DFT results

compound  symmetry  system  functional  mean interatomic distance between selenium and its 5 nearest neighbouring atoms [angstrom]
Al2SeS  Cmmm  1 + 1 superlattice  HSE06  2.620